Computed values

formula & space group & theory & electronic permittivity & ionic permittivity & refractive index & birefringence & reflectance below the gap & electronic polarisability [Å³ per formula unit] \\
\hline
Co(SO$_4$)F & P-1 & r²SCAN+U and HSE06 & 3.53 & 6.31 & 1.88 & 0.121 & 0.093 & 9.18 \\